Simulation summary

β-Si3N4(0001) slab carrying 6.0 OH and 6.0 NH surface groups per nm², pyridine adsorbed, 1.50 nm² cell by r2SCAN+rVV10 (remark: the slab has a lower form) → nearest-neighbor distance from the molecule's N to surface H 1.60 Å, Q_Bader(adsorbate) 0.09 e